{"formula": "Ca₃AsP₂", "sg": "P6̄2m, hexagonal", "xc": "r2SCAN+rVV10", "electron mass m* in the basal (ab) plane [m₀]": 3.1, "m_e* along c [m₀]": 0.11}
{"formula": "EuAg₂SiS₄", "sg": "I222, orthorhombic", "xc": "DFT (r2SCAN)", "electron mass parallel to the a-axis [m₀]": 0.22, "electron effective mass along [010] [m₀]": 0.34, "m_e* along c [m₀]": 0.50}
{"formula": "RbLaTeCl₂", "sg": "Cmcm, orthorhombic", "xc": "r2SCAN+rVV10", "electron mass parallel to the a-axis [m₀]": 0.29, "m_e* along c [m₀]": 0.31}
{"formula": "C₁₁H₁₃CuN₅O₄", "sg": "P1̄, triclinic", "xc": "r2SCAN+rVV10", "conduction-band effective mass 6° off the bc-plane normal [m₀]": 28}
{"formula": "La₆MgSn₂S₁₄", "sg": "P3, trigonal", "xc": "DFT (r2SCAN)", "electron mass m* in the basal (ab) plane [m₀]": 6.2, "m_e* along c [m₀]": 0.95}
{"formula": "apatite-type Sr₅(AsO₄)₃Cl", "xc": "DFT (r2SCAN)", "electron mass m* in the basal (ab) plane [m₀]": 0.44, "m_e* along c [m₀]": 0.51}
{"formula": "PtTe₂S₆", "sg": "C2/m, monoclinic", "xc": "r2SCAN+rVV10", "electron effective mass along [010] [m₀]": 0.36, "conduction-band effective mass 3° off the bc-plane normal [m₀]": 0.85, "electron effective mass m_e* at 3° from c [m₀]": 1.4}
{"formula": "Pb₇Cl₂F₁₂", "sg": "P6̄, hexagonal", "xc": "DFT (r2SCAN)", "electron mass m* in the basal (ab) plane [m₀]": 3.0, "m_e* along c [m₀]": 0.87}
{"formula": "C₆H₁₃Cl₃CoN₂", "sg": "P2₁, monoclinic", "xc": "r2SCAN+rVV10", "electron effective mass along [010] [m₀]": 29, "electron effective mass m_e* at 8° from c [m₀]": 48}
{"formula": "CoSnS", "sg": "P2₁/c, monoclinic", "xc": "DFT (r2SCAN)", "electron effective mass m_e* at 6° from c [m₀]": 0.62, "electron effective mass along [010] [m₀]": 4.1, "conduction-band effective mass 6° off the bc-plane normal [m₀]": 4.2}
{"formula": "LiPbAuS₂", "sg": "P2/c, monoclinic", "xc": "DFT (r2SCAN)", "electron effective mass along [010] [m₀]": 0.29, "electron mass 2° off the ab-plane normal [m₀]": 0.30, "effective mass of electrons at an angle of 2° to the crystallographic a axis [m₀]": 0.44}
{"formula": "K2NaAlP2", "sg": "Ibam", "xc": "r2SCAN+rVV10", "m_e* along c [m₀]": 0.41, "electron mass parallel to the a-axis [m₀]": 0.56, "electron effective mass along [010] [m₀]": 0.58}
{"formula": "ZnC4N2S4O8F12", "sg": "P21/c", "xc": "r2SCAN+rVV10", "electron effective mass along [010] [m₀]": 6.0, "conduction-band effective mass 5° off the bc-plane normal [m₀]": 22, "electron effective mass m_e* at 5° from c [m₀]": 37}
{"formula": "Na₂Ag₂PaTe₄", "sg": "C2/m, monoclinic", "xc": "r2SCAN+rVV10", "electron effective mass m_e* at 15° from c [m₀]": 1.2, "electron effective mass along [010] [m₀]": 5.4, "conduction-band effective mass 15° off the bc-plane normal [m₀]": 6.9}
{"formula": "Rb₃Ce₂HoS₆", "sg": "C2/m, monoclinic", "xc": "r2SCAN+rVV10", "electron mass 4° off the ab-plane normal [m₀]": 0.98, "conduction-band effective mass normal to that direction [m₀]": 1.2}
{"formula": "FeScO₃", "sg": "Pnma, orthorhombic", "xc": "r2SCAN+U", "electron mass parallel to the a-axis [m₀]": 2.2, "m_e* along c [m₀]": 4.1, "electron effective mass along [010] [m₀]": 5.4}
{"formula": "RbAg(SeO₄)₂", "sg": "C2/m, monoclinic", "xc": "DFT (r2SCAN)", "electron effective mass along [010] [m₀]": 0.89}
{"formula": "K₂SbB₃O₈", "sg": "P2₁/c, monoclinic", "xc": "DFT (r2SCAN)", "effective mass of electrons at an angle of 17° to the crystallographic a axis [m₀]": 0.63, "electron effective mass along [010] [m₀]": 0.77, "electron mass 17° off the ab-plane normal [m₀]": 0.86}
{"formula": "Li₂MnO₂", "sg": "P3̄m1, trigonal", "xc": "r2SCAN+U", "electron mass m* in the basal (ab) plane [m₀]": 0.51, "m_e* along c [m₀]": 0.50}
{"formula": "CaAgZn₂F₈", "sg": "I4̄m2, tetragonal", "xc": "DFT (r2SCAN)", "electron mass m* in the basal (ab) plane [m₀]": 8.2, "m_e* along c [m₀]": 25}
{"formula": "Cs₄Ge₃Br₁₀", "sg": "I4/mmm, tetragonal", "xc": "r2SCAN+rVV10", "electron mass m* in the basal (ab) plane [m₀]": 0.16, "m_e* along c [m₀]": 17}
{"formula": "RbCuMoBr₆", "sg": "C2, monoclinic", "xc": "r2SCAN+U+rVV10", "electron effective mass along [010] [m₀]": 4.4}
{"formula": "LaSmNI₂Br", "sg": "C2/m, monoclinic", "xc": "r2SCAN+rVV10", "electron effective mass along [010] [m₀]": 0.82, "effective mass of electrons at an angle of 11° to the crystallographic a axis [m₀]": 1.2, "electron mass 11° off the ab-plane normal [m₀]": 2.2}
{"formula": "RbNdSe₄", "sg": "P4/nbm, tetragonal", "xc": "r2SCAN+rVV10", "electron mass m* in the basal (ab) plane [m₀]": 0.35, "m_e* along c [m₀]": 3.0}
{"formula": "o-silicon phosphide", "xc": "r2SCAN+rVV10", "electron effective mass along [010] [m₀]": 0.41, "electron mass parallel to the a-axis [m₀]": 0.44, "m_e* along c [m₀]": 0.96}
{"formula": "C7H9NO", "sg": "P21/c", "xc": "r2SCAN+rVV10", "conduction-band effective mass 17° off the bc-plane normal [m₀]": 2.0, "electron effective mass m_e* at 17° from c [m₀]": 2.9, "electron effective mass along [010] [m₀]": 4.2}
{"formula": "GaOF", "sg": "Pmmn", "xc": "r2SCAN+rVV10", "electron effective mass along [010] [m₀]": 0.35, "electron mass parallel to the a-axis [m₀]": 0.36, "m_e* along c [m₀]": 0.46}
{"formula": "Cs2Rh3S4", "sg": "Fmmm", "xc": "r2SCAN+rVV10", "electron mass parallel to the a-axis [m₀]": 2.1, "electron effective mass along [010] [m₀]": 3.6}
{"formula": "Sr4ScMoO8", "sg": "P2/m", "xc": "r2SCAN+U", "electron mass parallel to the a-axis [m₀]": 0.61, "electron effective mass along [010] [m₀]": 0.63}
{"formula": "La3Fe4CmO12", "sg": "Pm", "xc": "r2SCAN+U", "m_e* along c [m₀]": 6.6, "electron effective mass along [010] [m₀]": 15, "electron mass parallel to the a-axis [m₀]": 29}
{"formula": "Rb₂CrF₈", "sg": "C2/m, monoclinic", "xc": "DFT (r2SCAN)", "m_e* along c [m₀]": 7.1}
{"formula": "Y2InO4Br", "sg": "Cmcm", "xc": "DFT (r2SCAN)", "m_e* along c [m₀]": 0.39, "electron effective mass along [010] [m₀]": 0.42, "electron mass parallel to the a-axis [m₀]": 0.49}